Calculated properties

formula; case; functional; remark; bond length F-Al [Å]
partially F-terminated AlN(0001) (three F to every four top Al atoms); "surface F atom (bonded to Al; level with the adsorbate-free surface's top heavy atom; one of 5 alike) beside intact adsorbed SiCl4, 1.00 nm⁻² coverage"; r2SCAN+rVV10; "the slab has an unscreened polarization field; at best metastable, as a reacted form is lower; a bond of the surface opens"; 1.65